First-principles data

Crystal & Space group & Theory & Transverse sound velocity v$_t$ of the polycrystalline aggregate [km s⁻¹] & Debye temperature from elastic constants [K] \\
\hline
CsKPdI$_4$ & Pmmm & PBEsol & 1.068 & 99.65 \\
Cs$_2$NaAsBrCl$_5$ & I4mm & MACE-MPA-0 (machine-learned potential) & 1.759 & 184.0 \\
In$_5$GaP$_6$ & P$\bar{4}$m2 & PBEsol & 2.712 & 310.1 \\
Ca$_2$ZnO$_3$ & Immm & PBEsol & 3.593 & 512.2 \\
As$_2$S$_5$ & Fdd2 & LDA & 1.675 & 191.4 \\
Sn$_3$Ge$_3$S$_3$TeSe$_2$ & Cm & PBEsol & 2.207 & 254.3 \\
BaCd$_2$C$_3$N$_6$ & C2/m & PET-OMAD-S (machine-learned potential) & 2.149 & 293.9 \\
ordered Mg$_{0.4}$Cd$_{0.4}$Zn$_{0.2}$Te & Imm2 & PBEsol & 1.685 & 176.5 \\